Calculated properties

| compound | symmetry | method | remark | formation energy from the elements [eV/atom] | measured |
|---|---|---|---|---|---|
| Ca2ZrPbO6 | P4/mmm, no. 123 | GGA-PBEsol | doubtful: it includes the strain energy of another functional's geometry | -2.37 | - |
| HAlO2 | Pmn21 | PBEsol+D3(BJ) | - | -2.41 | HAlO2 (boehmite, Cmcm): formation enthalpy = -1000 kJ/mol (298 K) |
| LaTiO2Te | P4/mmm, no. 123 | r²SCAN | - | -2.06 | - |
| WTiO4 | Cmmm | PBE+rVV10L | doubtful: it includes the strain energy of another functional's geometry | -2.48 | - |
| Mn2Pt3Ni3 | P4mm, no. 99 | LDA | doubtful: it includes the strain energy of another functional's geometry | -0.10 | - |
| Sc7InN8 | P2/m, no. 10 | PET-OMat-S (machine-learned potential) | - | -1.68 | - |
| HgLu2O4 | I4/mmm | revPBE+D3(BJ) | doubtful: it includes the strain energy of another functional's geometry | -1.69 | - |
| Nb2SeC | Imm2 | GGA-PBE | doubtful: it includes the strain energy of another functional's geometry | -0.38 | - |